| compound | space group | system | functional | d_min(Zn–S) at peak stress (neighbor pairs of the unstrained lattice) [Å] | max. Zn-S interatomic distance at max. stress (zero-strain neighbor list) [Å] |
|---|---|---|---|---|---|
| ZnS | P63mc | wurtzite structure, in tension along [2-1-10], other stresses relaxed | r2SCAN | 2.3 | 2.58 |